- cubic Mo (No. 229), (100) cleavage with Ti replacing Mo atoms at the fracture plane, 2.52 Ti per nm² or 1 per 4 primitive cells of the plane, neutral cell, cut between atomic planes 1.58 Å apart: r2SCAN+rVV10 on r2SCAN geometries (remark: not checked against measurements; r2SCAN probably overstates the clean faces' magnetism) change in unrelaxed cleavage energy per Ti atom with respect to the pristine crystal -0.46 eV, rigid-block cohesive strength estimated at the separation of maximum traction in r2SCAN 44.6 GPa, relative change in cohesive strength vs. the pure crystal (estimated at the r2SCAN peak-stress separation) 0.0 %